Calculated properties

[harmonic transition-state theory on r2SCAN+rVV10//rev-vdW-DF2] reaction Si2Cl6* → 2 SiCl3* on Si-terminated tetragonal MoSi2(112) precovered with 3.2 PF3 per nm², periodic surface cell of 1.24 square nanometres (remark: the same calculation in rev-vdW-DF2 missed its lab check on clean surfaces' barriers; a lower path may have been missed; only an estimate, as no saddle converged; may be too fast, as any rise to the separated fragments isn't counted): log10 of the unblocked reaction probability per gas-surface encounter at 300 °C (no blocking by the layer) = -4.4
[harmonic transition-state theory on RPBE//rev-vdW-DF2] reaction Ir(C2H4)2(acac)* → Ir(CH3C(O)CC(CH3)O)(C2H4)2* + H* on Ir(111) precovered with 11.2 Al per nm², 1.61 nm² cell, acac: acetylacetonate (remark: the barrier may be too high, as the path starts above the reactants' lowest state; the surface itself rearranges; the search may have missed a lower arrangement of the layer; may be too fast, as any rise to the separated fragments isn't counted): log10 of the reactive sticking probability at 300 °C = -11.2